First-principles data

hybrid DFT (HSE06) gives a neutral vacancy on the Zr sublattice (site 1 of 3) in Al1 Ru6 Zr5 [#71] (24-site supercell) a mean density of states in a window of roughly ±0.4 eV centred on EF of 0.384 states/eV per atom.
DFT (r2SCAN) predicts that Cu3 La4 Ru1 [#25] has a compression modulus of 54 GPa.
mBEEF gives a neutral vacancy on the Se sublattice (site 2 of 2) in Mo3 S6 Se2 V1 [#8] (24-site supercell) a mean density of states in a window of roughly ±0.4 eV centred on EF of 0.322 states/eV per atom.
r2SCAN+SOC gives Bi substituting for Sn (next to 2 Ag, 6 Cu and 4 Ni) in Ni4AgCu4Sn3 [Cm] (1 in 9) (remark: doubtful: it includes the strain energy of another functional's geometry) a ΔE_sub of 1.27 eV.